Computed values

At the optPBE-vdW level, the (100) monoclinic Ba4SbI5 surface (space group C2/m) (10.1 Å film) shows an electron affinity (EA) of 2.76 eV.